At the r2SCAN on r2SCAN+rVV10 geometries level, a Cl atom (bonded to Al of the surface; one of 2 alike) of intact adsorbed Si2Cl6 on bare Al(111) slab (areal coverage of 0.91 per square nanometer) (remark: partly dissociated, with a bond stretched by over 18%; at best metastable, as a reacted form is lower) shows a Bader charge on Cl in the ground state of -0.78 e, a QTAIM charge of Cl in the presence of the core hole, including the hole's charge of -0.12 e and a gain in QTAIM electron population of the adsorbate due to the core hole (exaggerates the charge transfer) of 0.44. According to DFT (r2SCAN), an extra Cl atom in amorphous Al60Ti40 (in one cell, at the most stable site, with nearby atoms Ti 2.31, Ti 2.36, Ti 2.40, Ti 2.43, Al 2.57 Å away) (remark: a most stable site has a host atom moved to another place, and a lower one may have been missed; a learned potential made the glass) has a net Bader charge of the chlorine atom of -1.10 e, an est. partial vol. of Cl of 16.6 Å3, a change in the cell's magnetic moment on adding Cl of 1.11 μ_B and a max. displacement u_max of the host atoms (reached by Ti) of 4.51 Å.